Calculations on a (10-10) slab of N$_3$Y$_2$Zr [P-3m1, No. 164] (8.7 Å thick layer) with PBEsol yield an electron work function of 3.27 eV.